| crystal | symmetry | method | N(E) within ~0.4 eV of EF [states/eV per atom] | highest phonon frequency at q = 0 for the cell used in the calculation [cm⁻¹] |
|---|---|---|---|---|
| Hf2SiPTe2 | P-4m2 | rVV10 | 0.241 | 355.3 |